{"compound": "Gd2MoO6", "space_group": "C2/c", "method": "r2SCAN (on a learned potential's structures, which DFT didn't relax again where its forces were small, with any size correction from that potential's own relaxations)", "migration barrier for interstitial H in all three directions [eV]": 1.073}